Calculated properties

cubic Mo13Nb3 in No. 221
functional: r2SCAN+SOC
density of states within about 0.4 eV of the Fermi level: 0.471 states/eV per atom

FeGa4 in Im-3m, neutral Fe-on-Ga antisite, 25-atom cell
functional: DFT-PBEsol
density of states within about 0.4 eV of the Fermi level: 0.581 states/eV per atom
spin polarisation near the Fermi level: 3.73 %
net spin moment of the cell: 5.442 μB
largest spin moment on one atom: 1.895 μB

V14WMo in Cmmm
functional: OFR2
density of states within about 0.4 eV of the Fermi level: 1.460 states/eV per atom

tetragonal Al6MoTi in No. 123, neutral antisite Al on the Mo sublattice, 32-atom host supercell
functional: hybrid DFT (HSE06)
density of states within about 0.4 eV of the Fermi level: 0.239 states/eV per atom

hexagonal Ti2CAs in No. 194
functional: LDA (VWN)
density of states within about 0.4 eV of the Fermi level: 0.567 states/eV per atom

tetragonal IrNb in No. 123, substitutional Ga impurity at the Nb site, substituted fraction x = 1/16
functional: hybrid DFT (HSE06)
density of states within about 0.4 eV of the Fermi level: 0.623 states/eV per atom

Ni2AgTe3 in P-3m1
functional: vdW-DF2
density of states within about 0.4 eV of the Fermi level: 0.365 states/eV per atom

trigonal SnHf4Se8Te2 in No. 156
functional: DFT (r2SCAN)
density of states within about 0.4 eV of the Fermi level: 0.120 states/eV per atom

trigonal NbTa4VC6 in No. 156
functional: hybrid DFT (HSE06)
density of states within about 0.4 eV of the Fermi level: 0.273 states/eV per atom

hexagonal Ir3HfCa2 in No. 194
functional: hybrid DFT (HSE06)
density of states within about 0.4 eV of the Fermi level: 0.477 states/eV per atom

rhombohedral Au3Ni3Te8 in No. 166, substitutional In impurity at the Au site (6-fold site), substituted fraction x = 1/6
functional: hybrid DFT (HSE06)
density of states within about 0.4 eV of the Fermi level: 0.454 states/eV per atom

tetragonal CuNi4Pt5 in No. 123, substitutional Ga impurity at the Pt site (site 1 of 3), x_Ga = 10%
functional: DFT-PBEsol
density of states within about 0.4 eV of the Fermi level: 1.266 states/eV per atom
spin polarisation near the Fermi level: -26.06 %
net spin moment of the cell: 5.896 μB
largest spin moment on one atom: 0.722 μB

Ca8Bi5S in I-4, Pb substituting for Bi (site 1 of 2), 1 in 10
functional: WC
density of states within about 0.4 eV of the Fermi level: 0.369 states/eV per atom

TaRhZn2 in Cmm2
functional: DFT-PBEsol
density of states within about 0.4 eV of the Fermi level: 0.465 states/eV per atom
shear modulus (Hill average): 68.52 GPa
Young's modulus (Hill average): 179.7 GPa
Poisson's ratio (Hill average): 0.311
longitudinal speed of sound in a polycrystal: 4.599 km/s
transverse speed of sound in a polycrystal: 2.407 km/s

1T-HfTe2 in P-3m1
functional: r2SCAN+rVV10
density of states within about 0.4 eV of the Fermi level: 0.210 states/eV per atom

Ti3Cu3O in Fd-3m, Cd substituting for Ti, 1 in 12
functional: DFT-PBEsol
density of states within about 0.4 eV of the Fermi level: 0.827 states/eV per atom

tetragonal Hf5ScSi4 in No. 83, neutral vacancy on the Hf sublattice (6-fold site), 40-atom host supercell
functional: hybrid DFT (HSE06)
density of states within about 0.4 eV of the Fermi level: 0.534 states/eV per atom

rhombohedral VMgF6 in No. 148, neutral vacancy on the Mg sublattice, 32-atom host supercell
functional: DFT (r2SCAN)
remark: doubtful: the run may have ended in a false, metastable or unconverged electronic or spin state
density of states within about 0.4 eV of the Fermi level: 0.232 states/eV per atom

orthorhombic Au14MnGe in No. 38, neutral Au interstitial, 32-atom host supercell
functional: vdW-DF-C09
density of states within about 0.4 eV of the Fermi level: 0.341 states/eV per atom
spin polarisation near the Fermi level: -9.32 %
net spin moment of the cell: 8.249 μB
largest spin moment on one atom: 4.071 μB

Rh2Ag2Cu10TaAl in Fmm2
functional: DFT-PBEsol
density of states within about 0.4 eV of the Fermi level: 0.615 states/eV per atom

tetragonal Zn4AuCa5 in No. 123, substitutional Sr impurity at the Ca site (site 2 of 3), x_Sr = 20%
functional: hybrid DFT (HSE06)
density of states within about 0.4 eV of the Fermi level: 0.592 states/eV per atom

ScZrN2 in P4/mmm, W substituting for Sc, 25% W
functional: HSE12s
density of states within about 0.4 eV of the Fermi level: 0.227 states/eV per atom

triclinic Au11PtSr in No. 2
functional: DFT (r2SCAN)
density of states within about 0.4 eV of the Fermi level: 0.267 states/eV per atom

triclinic V2Ta2C3 in No. 2, substitutional Hf impurity at the Ta site, substituted fraction x = 1/10
functional: DFT (r2SCAN)
density of states within about 0.4 eV of the Fermi level: 0.477 states/eV per atom

orthorhombic SnNiFeO4 in No. 74
functional: DFT (r2SCAN)
density of states within about 0.4 eV of the Fermi level: 0.181 states/eV per atom
spin polarisation near the Fermi level: -94.45 %
largest spin moment on one atom: 3.356 μB

Pd3Se2 in Cmcm, S substituting for Se (8-fold site), 1 in 12
functional: optB86b-vdW
density of states within about 0.4 eV of the Fermi level: 0.629 states/eV per atom

Co3Se4 in I41/amd, Sb substituting for Se, 1 in 16
functional: DFT (LDA)
density of states within about 0.4 eV of the Fermi level: 0.736 states/eV per atom

orthorhombic Al3Ag4Co in No. 25
functional: BEEF-vdW
density of states within about 0.4 eV of the Fermi level: 0.453 states/eV per atom

monoclinic NiPd3Si4 in No. 6, neutral vacancy on the Si sublattice (site 3 of 4), 32-atom host supercell
functional: DFT-PBEsol
density of states within about 0.4 eV of the Fermi level: 0.256 states/eV per atom

hexagonal Ag15Pt in No. 187, neutral Ag interstitial, 32-atom host supercell
functional: hybrid DFT (HSE06)
density of states within about 0.4 eV of the Fermi level: 0.238 states/eV per atom

cubic CuRh2Ge in No. 225, substitutional Ru impurity at the Rh site, substituted fraction x = 1/16
functional: DFT-PBEsol
remark: doubtful
density of states within about 0.4 eV of the Fermi level: 0.512 states/eV per atom

D019 Ti3In in P63/mmc
functional: optPBE-vdW
density of states within about 0.4 eV of the Fermi level: 1.321 states/eV per atom